Crystal & Space group & Method & Remark & Energy of formation [eV per atom] \\
\hline
Sc$_3$TaCo$_4$ & P4/mmm & TPSS & doubtful: it includes the strain energy of another functional's geometry & -0.28 \\